Task: estimate the r²SCAN result for Nb₆CoRu₅ in C2/m.
Answer: niobium 4d density of states at the Fermi energy per eV per niobium atom 0.95, cobalt 3d density of states at the Fermi energy per eV per cobalt atom 0.50 and ruthenium 4d density of states at the Fermi energy per eV per ruthenium atom 0.65

Task: estimate the r²SCAN result for TaW in P1̄.
Answer: electronic density of states N(EF) with SO coupling 0.76 per eV per atom and cohesive energy with SOC 7.62 eV/atom

Q: What does r²SCAN give for Sc₂PtAuGa₄ in Amm2?
A: The shear modulus G is 61.7 GPa, the Young's modulus is 159 GPa, the Poisson's ratio is 0.28, the density ρ is 9.21 g/cm3, the bulk modulus is 122 GPa and the universal anisotropy factor AU is 0.52.

Task: estimate the r2SCAN+SOC result for NiPt2Cu in P4/mmm.
Answer: MAE/V -1.54 MJ/m³, magneto-crystalline anisotropy energy E_MCA -0.51 meV per magnetic atom and spin part of the magnetisation 0.28 T

Task: estimate the r2SCAN+rVV10 result for Rb₃Os₂Br₉ in P6₃/mmc.
Answer: Os–Br nearest-neighbor distance 2.50 angstrom and Rb–Br nearest-neighbor distance 3.52 angstrom

Q: What does r2SCAN+rVV10 give for Cs₃K(TeO₃)₂ in P3̄m1?
A: The hole effective mass in the ab plane is 19 mₑ and the hole effective mass along the c axis is 2.5 mₑ.

Q: What does r2SCAN+U give for Na2PuBr5 in Cmcm?
A: The VBM offset between the two spin channels is 0.74 eV and the onset of opposite-spin states above the bottom of the conduction band is 1.70 eV.

Task: estimate the r²SCAN result for LiIr in P6̄m2.
Answer: E_f -0.26 eV/atom

Q: What does r²SCAN give for Tl3BiSb2Te6 in C2/m?
A: The r2SCAN Eg w/o SOC is 0.31 eV.

Task: estimate the r²SCAN result for Sr₂Pt₃Zn in P6₃/mmc.
Answer: elastic tensor component C11 173 GPa, elastic tensor component C12 69.3 GPa, elastic tensor component C13 71.9 GPa, elastic tensor component C33 171 GPa and elastic tensor component C44 28.0 GPa

Task: estimate the r²SCAN result for HfMn₃Pd₁₂ in P4/mmm.
Answer: average volume of hafnium atoms by Bader partitioning 12.1 Å^3, average volume of manganese atoms by Bader partitioning 11.0 Å^3 and average volume of palladium atoms by Bader partitioning 16.4 Å^3

Task: estimate the r²SCAN result for kesterite-type copper magnesium tin selenide.
Answer: splitting of the top two valence bands 0.00 eV